DFT results

formula	symmetry	system	functional	remark	result
ordered ZnAs1.75P0.25	#1	-	GGA-PBEsol	-	hole mass (harmonic mean over directions) 0.409 m_e; median energy of the optical transitions 3.508 eV; energy of mixing from ZnP2 and ZnAs2 in the Pna21 structure 7.990 meV/atom
ThOPo	P4/nmm	-	r2SCAN+D3(BJ)	-	computed band gap 0.85 eV
FeCoPd2	#139	(100) facet, 5.6 Å film	LDA	-	net moment 1.43 μB/atom
Cs2InBiI6	R3	-	AM05	doubtful: it includes the strain energy of another functional's geometry	energy of formation -1.00 eV/atom
A15 Nb3Pt	Pm-3n	Ga substituting for Nb, 1 in 24	GGA-PBEsol	-	substitution energy -0.17 eV
La2NiCuO6	R-3	-	HSE	-	density of states within about 0.2 eV of the Fermi level 0.235 states/eV per atom
TaSi2	P3212	Ni substituting for Ta, 1 in 9	r²SCAN	-	lattice constant a 4.738 Å; lattice constant c 6.575 Å; change in volume per atom -1.031 %
LaPtCu4	#187	Ag incorporated on the Pt sublattice (AgPt), 1 in 6	r2SCAN+rVV10	-	density of states within about 0.4 eV of the Fermi level 0.470 states/eV per atom
Mo5B2As	#140	-	PET-OMat-S (machine-learned potential)	-	elastic constant C44 119.7 GPa; highest zone-centre vibration of the computed cell 571.4 cm⁻¹; Poisson's ratio (Hill average) 0.320; longitudinal speed of sound in a polycrystal 6.402 km/s; transverse speed of sound in a polycrystal 3.294 km/s; elastic Debye temperature 467.8 K
HfNb5Mn4Ru2	#44	middle pair	GGA-PBEsol	-	density of states within about 0.4 eV of the Fermi level 0.626 states/eV per atom; interaction energy of the pair (negative for attraction) -0.231 eV
Pt9Pd2Au	P4/mmm	neutral Pt vacancy (site 2 of 4), 24-atom cell	HSE	-	density of states within about 0.4 eV of the Fermi level 0.940 states/eV per atom
TaRu2Ge	I4/mmm	-	BEEF-vdW	-	computed band gap 0.00 eV